Simulation summary

HSE06-D3(BJ)//r2SCAN+rVV10 gives the reaction MoO2Cl2 → MoO2Cl* + Cl* at a full inhibitor layer of bis(dimethylamino)dimethylsilane (bound by SiMe2(NMe2)2 + H* → SiC4H12N* + C2H7N; 1.7 per nm²) on amorphous HfO2 with 6.7 OH per nm² (1.19 nm² cell) (remark: not checked against measurements; in the adsorbed product the ligand only bridges to the surface; one patch of a glass that a learned potential made) a ΔE_rxn (separated reactants → adsorbed products) of -1.67 eV.
r2SCAN+rVV10 gives the reaction Mo(CO)6 → Mo(CO)5* + CO at a full inhibitor layer of octylphosphonic acid (bound by OctPO3H2 + OH* → PC8H18O3* + H2O; 4.1 per nm²), less one molecule per cell, on amorphous SiO2 with 4.1 OH per nm² (1.45 nm² cell) (remark: not checked against measurements; one patch of a glass that a learned potential made; the reference layer relaxed to a lower form; the slab has a lower form) a ΔE_rxn (separated reactants → adsorbed products) of 0.82 eV.